Computed values

According to r2SCAN, Ba4CmIr3O12 [C2/m] has a heat of formation of -2.18 eV/atom.

At the r2SCAN+U level, Yb₂Cu(SO₄)₂(TeO₃)₂ [P1̄, no. 2] shows a heat of formation of -1.97 eV/atom.

At the r2SCAN level, CsAu₃Ga₂ [Pnma, no. 62] shows a heat of formation of -0.35 eV/atom.

According to r2SCAN, Ba₂GeO₄ [P2₁/c, no. 14] has a heat of formation of -2.66 eV/atom.

According to r2SCAN, PtGe₂ [P2₁/c, no. 14] has a heat of formation of -0.32 eV/atom.

According to r2SCAN, Th₂Ni₄ZnSi₃ [P4̄m2, no. 115] has a heat of formation of -0.76 eV/atom.

According to r2SCAN, Rb₂Li₅B₇O₁₄ [Ama2, no. 40] has a heat of formation of -2.53 eV/atom.

According to r2SCAN, Ce₃NdPm₂N₆ [C2/m, no. 12] has a heat of formation of -1.69 eV/atom.